When the S primary knock-on atom (PKA) in molybdenum(IV) sulfide (MoS₂) (2H polytype, bonded to 3 Mo, 150-atom cell at 0 K, at r2SCAN+rVV10's lattice, kicked about 3° off the line of one of its bonds, towards that neighbour, 3° from pointing at a bonded neighbour, 47° from the c axis, on a line that passes 0.1 Å from the Mo atom 2.4 Å ahead) is calculated with r2SCAN molecular dynamics (remark: not checked against measurements; from the kinematics of one head-on collision with a free atom), the minimum Xe ion energy to give the threshold recoil (for any lasting damage) is 37.6 eV and the minimum electron energy to give the threshold recoil (for any lasting damage) is 273 keV. When the N primary knock-on atom (PKA) in boron nitride (BN) (hexagonal BN structure, bonded to 3 B, 192-atom cell at 0 K, at r2SCAN+rVV10's lattice, kicked about 3° off [11-20], 33° from pointing at a bonded neighbour, on a line that passes 0.1 Å from the N atom 2.5 Å ahead) is calculated with r2SCAN molecular dynamics (remark: not checked against measurements; from the kinematics of one head-on collision with a free atom), the minimum Xe ion energy to give the threshold recoil (for any lasting damage) is 89.3 eV and the minimum electron energy to give the threshold recoil (for any lasting damage) is 170 keV. We ran r2SCAN molecular dynamics on the In primary knock-on atom (PKA) in ordered In₀.₅Ga₀.₅As (CuAu-ordered zinc blende structure, bonded to 4 As, 144-atom cell at 0 K, kicked about 3° off [-1-1-1], 67° from pointing at a bonded neighbour, on a line that passes 2.1 Å from the As atom 4.3 Å ahead) (remark: not checked against measurements; may be off, as a trajectory didn't conserve energy well; from the kinematics of one head-on collision with a free atom) and found that its minimum Xe ion energy to give the threshold recoil (for any lasting damage) is 8.73 eV and its minimum electron energy to give the threshold recoil (for any lasting damage) is 341 keV.